Calculated properties

We ran ωB97X-D3(BJ) on the gas-phase reaction Sn(CH3O)(CH3)3 + CH3OH → Sn(CH3O)2(CH3)2 + CH4 and found that its activation entropy at 298 K and 1 bar relative to the separated reactants on the singlet surface is -177.1 J/(mol K) and its ΔZPVE from the separated reactants to the singlet TS is -5.1 kJ mol⁻¹.
When the vapor-phase conversion of SiH3N(CH3)2 and CF3 into SiH2N(CH3)2 and CHF3 by an abstraction mechanism is calculated with ωB97X-D3(BJ), the entropy change from separated reactants to the transition state on the doublet potential energy surface at 298 K and 1 bar is -145.1 J/(mol K) and the ZPE contribution to ΔH‡ relative to the separated reactants on the doublet surface is -6.8 kJ mol⁻¹.
When the gas-phase protolysis WOCl4 + HBr → WOBrCl3 + HCl is calculated with ωB97X-D3(BJ), the activation entropy at 298 K and 1 bar relative to the separated reactants on the singlet surface is -147.5 J/(mol K) and the ΔZPVE from the separated reactants to the singlet TS is -1.0 kJ mol⁻¹.
We ran ωB97X-D3(BJ) on Ta(N(CH3)2)5(g) + N2H4(g) → Ta(N(CH3)2)4(NH2NH)(g) + HN(CH3)2(g) and found that its activation entropy at 298 K and 1 bar relative to the separated reactants on the singlet surface is -193.8 J/(mol K) and its ΔZPVE from the separated reactants to the singlet TS is -0.1 kJ mol⁻¹.
We ran ωB97X-D3(BJ) on the gas-phase reaction GeH2F2 + HF → GeHF3 + H2 and found that its activation entropy at 298 K and 1 bar relative to the separated reactants on the singlet surface is -128.4 J/(mol K) and its ΔZPVE from the separated reactants to the singlet TS is -1.6 kJ mol⁻¹.
When the gas-phase silylation Cu(dmap)2 + Si2H6 → Cu(SiH3)(dmap) + SiH3OCH(CH2N(CH3)2)(CH3) (dmap: 1-dimethylamino-2-propoxide) is calculated with ωB97X-D3(BJ), the entropy change from separated reactants to the transition state on the doublet potential energy surface at 298 K and 1 bar is -193.8 J/(mol K) and the ZPE contribution to ΔH‡ relative to the separated reactants on the doublet surface is 10.7 kJ mol⁻¹.
We ran ωB97X-D3(BJ) on the gas-phase reaction AlH(CH3)2 + CH3SH → Al(CH3S)(CH3)2 + H2 and found that its activation entropy at 298 K and 1 bar relative to the separated reactants on the singlet surface is -169.6 J/(mol K) and its ΔZPVE from the separated reactants to the singlet TS is 2.8 kJ mol⁻¹.
When the gas-phase ligand exchange AlH2(CH3) + SiH4 → AlH3 + SiH3CH3 is calculated with ωB97X-D3(BJ), the activation entropy at 298 K and 1 bar relative to the separated reactants on the singlet surface is -155.3 J/(mol K) and the ΔZPVE from the separated reactants to the singlet TS is 14.6 kJ mol⁻¹.
When the gas-phase reaction HfCp2Cl2 + cyclo[OSiH2OSiH2] → Hf(OSiH2OSiH2(cyclo[CHCHCHCHCH]))CpCl2 (second reactant: a molecular model of a siloxane ring of two Si; surface modeled: silica) is calculated with ωB97X-D3(BJ), the activation entropy at 298 K and 1 bar relative to the separated reactants on the singlet surface is -182.0 J/(mol K) and the ΔZPVE from the separated reactants to the singlet TS is 0.9 kJ mol⁻¹.
When the homogeneous gas reaction in which IrH(PF3)3 oxidatively adds NH3 to afford IrH2(NH2)(PF3)3 is calculated with ωB97X-D3(BJ), the triplet-path activation entropy from the free reactants (298 K, 1 bar) is -137.6 J/(mol K) and the ZPE(TS) − ZPE(separated reactants) for the triplet channel is -8.1 kJ mol⁻¹.
We ran ωB97X-D3(BJ) on the gas-phase Rh(hfac)(CO)2 + HCl oxidative addition yielding RhH(hfac)Cl(CO)2 (hfac: hexafluoroacetylacetonate) and found that its activation entropy at 298 K and 1 bar relative to the separated reactants on the singlet surface is -134.9 J/(mol K) and its ΔZPVE from the separated reactants to the singlet TS is -0.8 kJ mol⁻¹.
When the gas-phase silylation NbH3Cp2 + Si2H6 → NbH2(SiH3)Cp2 + SiH4 is calculated with ωB97X-D3(BJ), the activation entropy at 298 K and 1 bar relative to the separated reactants on the singlet surface is -169.0 J/(mol K) and the ΔZPVE from the separated reactants to the singlet TS is 10.7 kJ mol⁻¹.
We ran ωB97X-D3(BJ) (ωB97X-V for some structures) on the gas-phase reaction WH2(O)F2 + H2 → WH3(O)F + HF and found that its activation entropy at 298 K and 1 bar relative to the separated reactants on the singlet surface is -115.3 J/(mol K) and its ΔZPVE from the separated reactants to the singlet TS is 12.9 kJ mol⁻¹.
We ran ωB97X-D3(BJ) on the gas-phase protolysis AlH(CH3)Cl + H2 → AlH2Cl + CH4 and found that its activation entropy at 298 K and 1 bar relative to the separated reactants on the singlet surface is -122.2 J/(mol K) and its ΔZPVE from the separated reactants to the singlet TS is 13.6 kJ mol⁻¹.
We ran ωB97X-D3(BJ) on the protonolysis reaction Ti(CH3)Cl3 + (CH3)2NNH2 → Ti(CH3N(CH3)NH)Cl3 + CH4 in the gas phase and found that its activation entropy at 298 K and 1 bar relative to the separated reactants on the singlet surface is -193.9 J/(mol K) and its ΔZPVE from the separated reactants to the singlet TS is -1.7 kJ mol⁻¹.
When the gas-phase oxygen transfer NiCl2 + N2O → NiOCl2 + N2 is calculated with ωB97X-D3(BJ), the activation entropy at 298 K and 1 bar (from separated reactants, quintet path) is -92.0 J/(mol K) and the zero-point contribution to the activation enthalpy (from separated reactants, quintet path) is -12.0 kJ/mol.
We ran ωB97X-D3(BJ) on the gas-phase reaction Sn(CH3)4 + HBr → Sn(CH3)3Br + CH4 and found that its activation entropy at 298 K and 1 bar relative to the separated reactants on the singlet surface is -133.3 J/(mol K) and its ΔZPVE from the separated reactants to the singlet TS is 2.3 kJ mol⁻¹.
We ran ωB97X-D3(BJ) on the gas-phase reaction CoCp2 + SiCl(OSiH3)3 → CoCpCl + Si(OSiH3)3(cyclo[CHCHCHCHCH]) (second reactant: a molecular model of a chloride; surface modeled: silica) and found that its TS entropy relative to separated reactants at 298 K and 1 bar, quartet path is -210.1 J/(mol K) and its ΔZPE‡ (quartet path, from separated reactants) is 6.1 kJ mol⁻¹.
When the gas-phase protolysis Ta(CH3O)(CH3)2Cl2 + CH3OH → Ta(CH3O)2(CH3)Cl2 + CH4 is calculated with ωB97X-D3(BJ), the activation entropy at 298 K and 1 bar relative to the separated reactants on the singlet surface is -190.1 J/(mol K) and the ΔZPVE from the separated reactants to the singlet TS is -1.6 kJ mol⁻¹.
We ran ωB97X-D3(BJ) on NbCl5 + GeH4 → NbHCl4 + GeH3Cl (gas-phase ligand exchange) and found that its activation entropy at 298 K and 1 bar relative to the separated reactants on the singlet surface is -137.6 J/(mol K) and its ΔZPVE from the separated reactants to the singlet TS is 6.2 kJ mol⁻¹.
When the gas-phase protolysis Pt(CH3)2(CO)2 + HI → Pt(CH3)I(CO)2 + CH4 is calculated with ωB97X-D3(BJ), the activation entropy at 298 K and 1 bar relative to the separated reactants on the singlet surface is -147.4 J/(mol K) and the ΔZPVE from the separated reactants to the singlet TS is 1.7 kJ mol⁻¹.
When the gas-phase protolysis Ta(CH3)3Cl2 + CH3C(O)OH → Ta(CH3C(O)O)(CH3)3Cl + HCl is calculated with ωB97X-D3(BJ), the activation entropy at 298 K and 1 bar relative to the separated reactants on the singlet surface is -185.3 J/(mol K) and the ΔZPVE from the separated reactants to the singlet TS is -6.9 kJ mol⁻¹.
When the gas-phase reaction Pt(CH3O)2F4 + CH3OH → Pt(CH3O)3F3 + HF is calculated with ωB97X-D3(BJ), the triplet-path activation entropy from the free reactants (298 K, 1 bar) is -141.9 J/(mol K) and the ZPE(TS) − ZPE(separated reactants) for the triplet channel is -3.2 kJ mol⁻¹.
We ran ωB97X-D3(BJ) on the gas-phase protolysis Ti(N(CH3)2)2Cl2 + HI → Ti(N(CH3)2)Cl2I + HN(CH3)2 and found that its activation entropy at 298 K and 1 bar relative to the separated reactants on the singlet surface is -146.0 J/(mol K) and its ΔZPVE from the separated reactants to the singlet TS is 2.5 kJ mol⁻¹.